First-principles data

Task: estimate the ωB97M-V//ωB97X-D3(BJ) result for gas-phase fragmentation of the HfHF⁻ anion to HfH⁻ and atomic fluorine (remark: not checked against measurements).
Answer: ΔE of dissociation at 0 K 7.20 eV